Simulation summary

Bi1 Ca1 La1 O6 Sr1 (Pc, no. 7) by r2SCAN -> enthalpy of formation -2.6 eV per atom
RuO4 (P-43n) by r2SCAN -> enthalpy of formation -0.7 eV per atom [measured: RuO4 (phase not stated): formation enthalpy = -239.3 kJ/mol]
Ni3 S3 Tl1 (R-3, no. 148) by r2SCAN+rVV10 -> enthalpy of formation -0.4 eV per atom
Ga3 Mo1 N20 O56 (P1, no. 1) by r2SCAN+rVV10 -> enthalpy of formation -0.5 eV per atom
α-quartz silicon(IV) oxide (P3121, no. 152) by r2SCAN -> enthalpy of formation -3.0 eV per atom [measured: formation enthalpy = -3.1463 eV/atom (α-quartz, 298 K)]
B4 Co4 Mg1 Sc1 (P4/mmm, no. 123) by r2SCAN -> enthalpy of formation -0.4 eV per atom
silver tetracyanoborate (AgBC4N4) (P-43m, no. 215) by r2SCAN -> enthalpy of formation 0.3 eV per atom
half-Heusler ScNiSb (F-43m) by r2SCAN+rVV10 -> enthalpy of formation -1.0 eV per atom
Bi1 Li5 Sn2 (P-3m1, no. 164) by r2SCAN+rVV10 -> enthalpy of formation -0.4 eV per atom
Ga2 N1 Ti3 (P4132, no. 213) by PBEsol -> enthalpy of formation -1.0 eV per atom
niobium(IV) oxide (NbO2) (P21/c, no. 14) by HSE06 -> enthalpy of formation -2.6 eV per atom [measured: NbO2 (I41/a): formation enthalpy = -798.15 kJ/mol (298 K)]
ordered Hg0.4Cd0.6Se0.2S0.8 (I-4m2, no. 119) by r2SCAN -> enthalpy of formation -0.6 eV per atom
ZrPd6Au (P4/mmm) by r2SCAN -> enthalpy of formation -0.5 eV per atom
Au1 Ge1 Y2 (Amm2, no. 38) by r2SCAN -> enthalpy of formation -1.0 eV per atom
Cd2 Hg1 Te3 (Cc, no. 9) by r2SCAN -> enthalpy of formation -0.4 eV per atom
F5 Ga1 Mg1 (P-1, no. 2) by r2SCAN -> enthalpy of formation -3.3 eV per atom